Simulation summary

Crystal, Space group, experiment, Functional, Result
orthorhombic Ni3Zn2Al8, Cmmm, -, r2SCAN meta-GGA, elastic constant (C11) 210 GPa; elastic constant (C12) 78.5 GPa; elastic constant (C13) 49.0 GPa; elastic constant (C22) 157 GPa; elastic constant (C23) 81.0 GPa; elastic constant (C33) 212 GPa
monoclinic V2W5Mo5, C2/m, -, r2SCAN meta-GGA, elastic constant (C11) 477 GPa; elastic constant (C12) 178 GPa; elastic constant (C13) 188 GPa; elastic constant (C22) 445 GPa; elastic constant (C23) 217 GPa; elastic constant (C33) 436 GPa
tetragonal Ag2AlBO4, I-4, -, r2SCAN meta-GGA, elastic constant (C11) 239 GPa; elastic constant (C12) 113 GPa; elastic constant (C13) 137 GPa; elastic constant (C33) 184 GPa; elastic constant (C44) 53.4 GPa; elastic constant (C66) 42.0 GPa
orthorhombic Sr3Ga3Ge2, Cmcm, -, r2SCAN meta-GGA, elastic constant (C44) 30.7 GPa; elastic constant (C55) 41.9 GPa; elastic constant (C66) 32.1 GPa
monoclinic Ca2SnGe, P2_1/m, -, r2SCAN meta-GGA, elastic constant (C11) 83.6 GPa; elastic constant (C12) 25.5 GPa; elastic constant (C13) 26.5 GPa; elastic constant (C22) 95.9 GPa; elastic constant (C23) 24.8 GPa; elastic constant (C33) 81.8 GPa
monoclinic Rh2PdPt6, C2/m, -, r2SCAN meta-GGA, elastic constant (C44) 71.3 GPa; elastic constant (C55) 146 GPa; elastic constant (C66) 52.2 GPa; elastic constant (C15) -12.9 GPa; elastic constant (C25) -37.2 GPa; elastic constant (C35) -18.2 GPa
tetragonal ZrTaAu, P4/nmm, -, r2SCAN meta-GGA, elastic constant (C11) 210 GPa; elastic constant (C12) 122 GPa; elastic constant (C13) 129 GPa; elastic constant (C33) 238 GPa; elastic constant (C44) 66.3 GPa; elastic constant (C66) 81.2 GPa
tetragonal NaBaAgGeS4, I-4, -, r2SCAN meta-GGA, elastic constant (C11) 77.8 GPa; elastic constant (C12) 36.0 GPa; elastic constant (C13) 28.8 GPa; elastic constant (C33) 53.0 GPa; elastic constant (C44) 17.6 GPa; elastic constant (C66) 17.2 GPa
nitromagnesite (Mg(NO3)2·6H2O), -, -, r2SCAN+rVV10, elastic constant (C11) 46.4 GPa; elastic constant (C12) 28.0 GPa; elastic constant (C13) 18.2 GPa; elastic constant (C22) 38.7 GPa; elastic constant (C23) 16.2 GPa; elastic constant (C33) 24.8 GPa
orthorhombic BaB4S7, Pmn2_1, -, r2SCAN meta-GGA, elastic constant (C44) 44.6 GPa; elastic constant (C55) 59.5 GPa; elastic constant (C66) 60.8 GPa
monoclinic (H3O)Ag(HSO4)2, P2_1/c, -, r2SCAN+rVV10, elastic constant (C44) 12.3 GPa; elastic constant (C55) 10.3 GPa; elastic constant (C66) 12.0 GPa; elastic constant (C15) 1.7 GPa; elastic constant (C25) 2.7 GPa; elastic constant (C35) 5.3 GPa
monoclinic Ca2LaRuC4, C2/m, -, r2SCAN meta-GGA, elastic constant (C46) 12.1 GPa
orthorhombic FeAs2, Pnnm, -, r2SCAN meta-GGA, elastic constant (C44) 86.2 GPa; elastic constant (C55) 152 GPa; elastic constant (C66) 164 GPa
monoclinic C6H16MgO8, P2_1/c, -, r2SCAN+rVV10, elastic constant (C44) 10.2 GPa; elastic constant (C55) 6.2 GPa; elastic constant (C66) 3.0 GPa; elastic constant (C15) 0.1 GPa; elastic constant (C25) -0.3 GPa; elastic constant (C35) 13.5 GPa
Y2ZrIr3, P63/mmc, -, r2SCAN meta-GGA, elastic constant (C11) 262 GPa; elastic constant (C12) 87.1 GPa; elastic constant (C13) 119 GPa; elastic constant (C33) 286 GPa; elastic constant (C44) 19.6 GPa
monoclinic Ca2Y3S6, C2/m, -, r2SCAN meta-GGA, elastic constant (C11) 121 GPa; elastic constant (C12) 32.0 GPa; elastic constant (C13) 36.6 GPa; elastic constant (C22) 123 GPa; elastic constant (C23) 37.1 GPa; elastic constant (C33) 97.8 GPa
Li2Al2Si3O10·2H2O, Fdd2, -, r2SCAN meta-GGA, elastic constant (C44) 16.3 GPa; elastic constant (C55) 19.2 GPa; elastic constant (C66) 54.4 GPa
monoclinic Zr4Co2Zn5, P2/m, -, r2SCAN meta-GGA, elastic constant (C11) 169 GPa; elastic constant (C12) 75.9 GPa; elastic constant (C13) 80.2 GPa; elastic constant (C22) 128 GPa; elastic constant (C23) 87.5 GPa; elastic constant (C33) 176 GPa
tetragonal Ag2(NH3)4SO4, P-42_1c, "C11 = 34.09 GPa (single crystal, 293 K), C12 = 18.96 GPa (single crystal, 293 K), C13 = 18.3 GPa (single crystal, 293 K), C33 = 42.57 GPa (single crystal, 293 K), C44 = 7.9 GPa (single crystal, 293 K), C66 = 11.6 GPa (single crystal, 293 K)", r2SCAN+rVV10, elastic constant (C11) 40.8 GPa; elastic constant (C12) 22.3 GPa; elastic constant (C13) 26.3 GPa; elastic constant (C33) 58.7 GPa; elastic constant (C44) 10.3 GPa; elastic constant (C66) 13.1 GPa
orthorhombic TaMoRhPt, Pmmm, -, r2SCAN meta-GGA, elastic constant (C44) 178 GPa; elastic constant (C55) 181 GPa; elastic constant (C66) 228 GPa
rhombohedral Sc5SeS4, R-3m, -, r2SCAN meta-GGA, elastic constant (C11) 171 GPa; elastic constant (C12) 55.5 GPa; elastic constant (C13) 79.4 GPa; elastic constant (C33) 150 GPa; elastic constant (C44) 79.9 GPa; elastic constant (C14) 31.8 GPa
monoclinic ZnBe2Te3, Cc, -, r2SCAN meta-GGA, elastic constant (C44) 31.8 GPa; elastic constant (C55) 31.4 GPa; elastic constant (C66) 38.4 GPa; elastic constant (C15) 9.5 GPa; elastic constant (C25) -9.1 GPa; elastic constant (C35) 0.5 GPa
Pd6B, C2/c, -, r2SCAN meta-GGA, elastic constant (C11) 236 GPa; elastic constant (C12) 149 GPa; elastic constant (C13) 139 GPa; elastic constant (C22) 236 GPa; elastic constant (C23) 135 GPa; elastic constant (C33) 240 GPa
trigonal BiGeSbO6, P-31c, -, r2SCAN meta-GGA, elastic constant (C11) 308 GPa; elastic constant (C12) 138 GPa; elastic constant (C13) 101 GPa; elastic constant (C33) 191 GPa; elastic constant (C44) 77.4 GPa; elastic constant (C15) 27.2 GPa